Simulation summary

| formula | space group | functional | formation energy per atom [eV per atom] |
|---|---|---|---|
| LaO(OH) (lanthanum hydroxide oxide) | Pmn2₁ | optB86b-vdW | -2.68 |